DFT results

GGA-PBEsol predicts that the (11-20) surface of LuBiO3 (R3c) (8.8 Å film) has an electron affinity of 3.26 eV. HISS predicts that a (11-20) slab of lithium copper chloride Li$_3$CuCl$_4$ (R3m, no. 160) (7.6 Å film) has an electron affinity of 1.88 eV.